formula & case & functional & remark & result \\
\hline
clean Cu(111) surface & reaction Ta(NMe2)5 → C10H29N5Ta* + H* (by C-H scission; Ta(NMe2)5 = pentakis(dimethylamido)tantalum) at a full inhibitor layer of aniline (bound by aniline → C6H6N* + ½ H2; 5.4 per nm²), less one molecule per cell,, cell footprint 1.48 nm², gas pressure set to 10 Pa & transition-state theory on rev-vdW-DF2//r2SCAN+rVV10 & not checked against measurements; from a constrained structure, not a true saddle; the final products' energy is unknown; with estimated vibrations & log10 of the net rate per site in s⁻¹ at 150 °C, ignoring competing reactions -39.3; log10 of the net rate per site in s⁻¹ at 250 °C, ignoring competing reactions -32.1; log10 of the net rate per site in s⁻¹ at 350 °C, ignoring competing reactions -27.2 \\
bare a-HfO2 & reaction Mo(CO)6 → Mo(CO)5* + CO, cell footprint 1.19 nm², gas pressure set to 10 Pa & transition-state theory on optB88-vdW//r2SCAN+rVV10 & r2SCAN+rVV10 missed its lab check on sticking probabilities; one patch of a glass that a learned potential made & log10 of the net rate per site in s⁻¹ at 150 °C, ignoring competing reactions 0.3; log10 of the net rate per site in s⁻¹ at 250 °C, ignoring competing reactions 0.1; log10 of the net rate per site in s⁻¹ at 350 °C, ignoring competing reactions -0.1; log10 of the net rate per site in s⁻¹ at 450 °C, ignoring competing reactions -0.2 \\
clean Ru(0001) surface & reaction Co(CO)3(NO) → Co(CO)2(NO)* + CO* at a full inhibitor layer of (dimethylamino)trimethylsilane (bound by SiMe3(NMe2) → SiC5H14N* + ½ H2; 1.9 per nm²), cell footprint 1.57 nm², gas pressure set to 10 Pa & transition-state theory on optB88-vdW//r2SCAN+rVV10 & not checked against measurements; from a constrained structure, not a true saddle; the inhibitors move aside, over an unknown barrier; the top may be a constrained point on the way into the layer; with estimated vibrations & log10 of the net rate per site in s⁻¹ at 150 °C, ignoring competing reactions -1.8; log10 of the net rate per site in s⁻¹ at 250 °C, ignoring competing reactions -1.9; log10 of the net rate per site in s⁻¹ at 350 °C, ignoring competing reactions -1.9 \\
TiN (100), bare & reaction [C7H6O]* + Ru(tmm)(CO)3 → [C7H6O]Ru(tmm)(CO)2* + CO (Ru(tmm)(CO)3 = tricarbonyl(trimethylenemethane)ruthenium) at a full inhibitor layer of benzaldehyde (bound by benzaldehyde → benzaldehyde*; 2.2 per nm²), cell footprint 1.78 nm², gas pressure set to 10 Pa & transition-state theory on rev-vdW-DF2//r2SCAN+rVV10 & not checked against measurements; a higher saddle may lie on the way; an unconfirmed saddle; its electronic state is in doubt; other bonds change too; with estimated vibrations & log10 of the net rate per site in s⁻¹ at 150 °C, ignoring competing reactions -18.0; log10 of the net rate per site in s⁻¹ at 250 °C, ignoring competing reactions -15.1; log10 of the net rate per site in s⁻¹ at 350 °C, ignoring competing reactions -13.1 \\
non-crystalline SiO2 with 4.1 surface OH groups per square nanometer & reaction O-[C3H9Si]* + Ru(acac)2(CO)2 → O-Ru(acac)(CO)2* + [C3H9Si]acac (Ru(acac)2(CO)2 = bis(acetylacetonato)dicarbonylruthenium) at a full inhibitor layer of (dimethylamino)trimethylsilane (bound by SiMe3(NMe2) + H* → SiC3H9* + C2H7N; 2.8 per nm²), less one molecule per cell,, cell footprint 1.45 nm², gas pressure set to 10 Pa & transition-state theory on HSE06-D3(BJ)//r2SCAN+rVV10 & not checked against measurements; a higher saddle may lie on the way; crowded by its periodic images; one patch of a glass that a learned potential made; the slab has a lower form; with estimated vibrations & log10 of the net rate per site in s⁻¹ at 150 °C, ignoring competing reactions -33.3; log10 of the net rate per site in s⁻¹ at 350 °C, ignoring competing reactions -23.8 \\
bare W(110) & reaction Mo(CO)6 → Mo(CO)5* + CO* at a full inhibitor layer of (dimethylamino)dimethyl(octyl)silane (bound by SiMe2(nOct)(NMe2) → SiC11H26N* + CH3*; 1.3 per nm²), less one molecule per cell,, 1.48 nm² cell, gas at 10 Pa & transition-state theory on rev-vdW-DF2//r2SCAN+rVV10 & not checked against measurements; an upper limit; with estimated vibrations & log10 of the net rate per site in s⁻¹ at 150 °C, ignoring competing reactions 4.2; log10 of the net rate per site in s⁻¹ at 250 °C, ignoring competing reactions 4.2; log10 of the net rate per site in s⁻¹ at 350 °C, ignoring competing reactions 4.1 \\